Computed values

| compound | theory | remark | result |
|---|---|---|---|
| boron moving across linkage 27 (Si²⁺-O-Si⁴⁺, bond angle of 161 degrees) at the interface between Si(001) and SiO2 (model A, system charge +1) | HSE06 (CP2K, on a learned potential's structure, auxiliary basis: admm-tz2p) | - | form. energy (ref. atom in c-Si and same-charge host) 1.42 eV |
| copper defect of charge +1 moving along an O-Si⁴⁺-O linkage in amorphous SiO2 (structure B, around site 70, Si-O-Si bridging angles 132° and 141°) | hybrid DFT (HSE06) | - | form. energy (ref. atom in c-Si and same-charge host) -0.81 eV; reaction energy of the hop -3.32 eV; activation energy for migration 0 eV |
| F diffusion via the O-Si⁴⁺-O path at the SiO2/Si(111) interface (model A, -2.4% strain, q = -1, around 16, ∠Si-O-Si = 139° and 152°) | hybrid DFT (HSE06) | the structure didn't stay intact | form. energy (ref. atom in c-Si and same-charge host) -0.68 eV |